DFT results

Hg7S2Se2Te3 (space group C2/m, monoclinic)
functional: MS1
remark: doubtful: it includes the strain energy of another functional's geometry
energy of formation: -0.02 eV per atom

RuIr3Ga4 (space group Im-3m)
functional: r²SCAN
energy of formation: -0.48 eV per atom

TaRhCu2 intermetallic (space group I4/mmm, tetragonal)
functional: r²SCAN
energy of formation: -0.17 eV per atom

Pb3HgS2Te2 (space group P3m1, trigonal)
functional: PET-OMat-S (machine-learned potential)
energy of formation: -0.28 eV per atom

CaSb2S4 (space group R-3m, rhombohedral)
functional: BEEF-vdW
energy of formation: -0.83 eV per atom

Zr2Ti2PbSn intermetallic (space group I4mm, tetragonal)
functional: MACE-MPA-0 (machine-learned potential)
energy of formation: -0.30 eV per atom

Ir2GeSb (space group Pmc2_1, orthorhombic)
functional: TPSS
remark: doubtful: it includes the strain energy of another functional's geometry
energy of formation: -0.26 eV per atom

TiIrGeSi (space group P4mm, tetragonal)
functional: vdW-DF2
remark: doubtful: it includes the strain energy of another functional's geometry
energy of formation: -0.02 eV per atom

niobium pentoxide (space group C2/m, monoclinic)
functional: HSE
remark: doubtful: it includes the strain energy of another functional's geometry
energy of formation: -2.67 eV per atom
measured: Nb2O5 (phase not stated): formation enthalpy = -2.87 eV/atom (298 K)

Ti4PdAu intermetallic (space group Cmmm, orthorhombic)
functional: RPA@r²SCAN
energy of formation: -0.40 eV per atom

Sr2MgIn3 intermetallic (space group Cm, monoclinic)
functional: TPSS
remark: doubtful: it includes the strain energy of another functional's geometry
energy of formation: -0.40 eV per atom

strontium calcium copper silicide (SrCaCu4Si4) (space group Cmmm, orthorhombic)
functional: PET-OMAD-S (machine-learned potential)
energy of formation: -0.43 eV per atom

zinc aluminum hafnium oxide (ZnAl2HfO6) (space group R3, rhombohedral)
functional: r²SCAN+D3(BJ)-ATM
energy of formation: -3.06 eV per atom

Y2Si3Ge (space group C222_1, orthorhombic)
functional: BEEF-vdW
energy of formation: -0.49 eV per atom

Ta4ON (space group I-4m2, tetragonal)
functional: MS0
energy of formation: -0.96 eV per atom

gold vanadium sulfide (AuVS2) (space group R-3m, rhombohedral)
functional: r²SCAN
energy of formation: -0.75 eV per atom

zirconium(IV) nitride (space group C2/m, monoclinic)
functional: MS2
remark: doubtful: it includes the strain energy of another functional's geometry
energy of formation: -1.67 eV per atom

PbHg3ZnS5 (space group R3m)
functional: rVV10
remark: doubtful: it includes the strain energy of another functional's geometry
energy of formation: -0.34 eV per atom

TaNbPt2Zn8 intermetallic (space group C2/m, monoclinic)
functional: r²SCAN
energy of formation: -0.13 eV per atom

CaLaRh2 intermetallic (space group P4/mmm, tetragonal)
functional: DFT-LDA
energy of formation: -0.46 eV per atom

Hf3ZnAl2 (space group P4/mmm)
functional: HSE
energy of formation: -0.29 eV per atom

SrAu2SiS3Se (space group P1, triclinic)
functional: PET-MAD-S 1.6 (machine-learned potential)
energy of formation: -0.92 eV per atom

hafnium titanium silicide (HfTi3Si2) (space group P-3m1, trigonal)
functional: RPA@r²SCAN
remark: doubtful: it includes the strain energy of another functional's geometry
energy of formation: -0.54 eV per atom

RbAgSb2S4 (space group C2)
functional: HSE
energy of formation: -0.48 eV per atom

YIn2Sc3O6 (space group C2/m)
functional: MACE-MPA-0 (machine-learned potential)
energy of formation: -2.15 eV per atom

Zr2PdAu intermetallic (space group P4/mmm, tetragonal)
functional: MS-PBEl
energy of formation: -0.63 eV per atom

zinc cadmium selenide (ZnCdSe2) (space group P4/mmm, tetragonal)
functional: GGA-PBEsol
energy of formation: -0.40 eV per atom

MgZr2O5 (space group Cmcm)
functional: mBEEF
energy of formation: -3.56 eV per atom

Pb2CdSSe2 (space group Imm2, orthorhombic)
functional: DFT-LDA
remark: doubtful: it includes the strain energy of another functional's geometry
energy of formation: -0.49 eV per atom

Cu2Au2SnPbO4 (space group C2, monoclinic)
functional: SevenNet-l3i5 (machine-learned potential)
energy of formation: -0.60 eV per atom

copper cadmium zinc oxide (CuCd2Zn3O6) (space group R3, rhombohedral)
functional: DFT-LDA
remark: doubtful: it includes the strain energy of another functional's geometry
energy of formation: -1.30 eV per atom

Ag4TeSe (space group P4mm)
functional: GGA-PBEsol
energy of formation: 0.01 eV per atom